Simulation summary

| Formula | Space group | Functional | Result |
|---|---|---|---|
| V12RuGe3 | #47 | DFT (r2SCAN) | mean Bader basin volume V_Bader of V 11.4 Å3; mean Bader basin volume V_Bader of Ru 20.2 Å3; mean Bader basin volume V_Bader of Ge 18.3 Å3 |
| CaMgAl | Pmmn | DFT (r2SCAN) | mean Bader basin volume V_Bader of Ca 16.8 Å3; mean Bader basin volume V_Bader of Mg 9.4 Å3; mean Bader basin volume V_Bader of Al 52.2 Å3 |
| LaAu3Sb2 | #2 | DFT (r2SCAN) | mean Bader basin volume V_Bader of La 22.0 Å3; mean Bader basin volume V_Bader of Au 23.7 Å3; mean Bader basin volume V_Bader of Sb 24.6 Å3 |
| Sc4Nb2Ga3N3 | #15 | DFT (r2SCAN) | mean Bader basin volume V_Bader of Sc 10.4 Å3; mean Bader basin volume V_Bader of Nb 14.9 Å3; mean Bader basin volume V_Bader of Ga 24.0 Å3; mean Bader basin volume V_Bader of N 12.5 Å3 |